RPBE//r2SCAN+rVV10 run on a-SiO2 slab with a surface OH concentration of 4.1 per nm², reaction O-H* + O-Nb(NtBu)(NEt2)2* → (O)2Nb(NtBu)(NEt2)* + HNEt2 (later ligand exchange; following O-H* + Nb(NtBu)(NEt2)3 → O-Nb(NtBu)(NEt2)2* + HNEt2; the grafted Nb is bonded to one O of the surface), cell area 1.45 nm² (remark: r2SCAN+rVV10 missed its lab check on barriers; may be largely strain; one patch of a glass that a learned potential made) finished: E_act from the largest minimum-to-saddle rise = 0.41 eV, reverse barrier height measured from the adsorbed product state = 0.59 eV, overall energy barrier including desorption (largest rise from any state to a subsequent one) = 0.41 eV
HSE06 run on monoclinic HfO2 (P21/c), Si–vacancy defect pair (Si_Hf–V_O), O site in a shell of 3 Hf, mean radius 2.08 Å, charge states 0 and -1 with net moments of 0 μB and 1 μB respectively (remark: such energies were too low in their lab check) finished: optical ionization energy (vertical) for electron detrapping from charge -1 = 2.35 eV
RPBE on rescaled r2SCAN geometries run on SiTa2 (I4/mcm), freestanding (101) thin film (t = 1.76 nm), 27 atomic layers thick, Ta surface and Si subsurface layers on each side, 0.34 Å apart before relaxation (remark: not checked against measurements) finished: energy ΔE above the bulk crystalline phase (T = 0 K) = 0.279 eV atom⁻¹, effective surface energy γ_eff at 0 K (excess energy per nominal area) = 2.41 J/m2
LAK on r2SCAN geometries run on amorphous indium-gallium oxide (2:1 In:Ga), Ga atom (bonded to 4 O; 3.53 Å from the defect) at interstitial H (charge -1; as H on metal; nearest metals In at 1.8 Å, In at 2.0 Å, In at 3.0 Å, In at 3.4 Å and Ga at 3.5 Å) (remark: such values missed their lab check; a learned potential made the glass; usually not the lowest form at this charge; includes a lasting rearrangement of the glass) finished: C_Q(⁷¹Ga) = -12.8 MHz